DFT results

We ran r2SCAN+rVV10 on the (001) facet of B1 indium nitride (11.6 Å film) (remark: doubtful: it includes the strain energy of another functional's geometry) and found that its specific surface energy is 1.24 J/m².